Calculated properties

compound; symmetry; system; theory; remark; defect formation enthalpy ΔH_f [eV]
Cd3 Te4 Zn1; Pmc21, No. 26; neutral point defect V_Te (site 4 of 4), vs. pure elements, 32 atoms/cell; DFT-LDA; doubtful: it includes the strain energy of another functional's geometry; 3.0
YAgSeTe; Cmm2; neutral Y interstitial, 32-atom cell, from the pure elements; N12; doubtful: it includes the strain energy of another functional's geometry; -0.4
I3 Sc2; C2/m, No. 12; neutral point defect V_I (site 1 of 3), 30-site supercell, μ_Sc at the Sc-rich limit; r2SCAN+D3(BJ); -; 1.0
Ge1 Mn4 S8; R-3m, No. 166; neutral point defect V_Mn (site 1 of 2), vs. pure elements, 26 atoms/cell; r2SCAN-L; doubtful: it includes the strain energy of another functional's geometry; 0.7
As1 Au1 Te1; Pnma, No. 62; neutral point defect V_Te, vs. pure elements, 24 atoms/cell; DFT (PBEsol); -; 1.5
Hf5 Ru6 Sn1; Immm, No. 71; neutral point defect B_i, vs. pure elements, 24 atoms/cell; DFT (PBEsol); -; 1.8
Nb1 Zr2; P4/nmm, No. 129; neutral point defect V_Zr (13-fold site), 24-site supercell, μ_Nb at the Nb-rich limit; DFT (r2SCAN); -; 2.8
GeRhTe3; -; neutral Ge-on-Te antisite in a sheet, 30-atom cell, from the pure elements; DFT (PBEsol); -; 0.7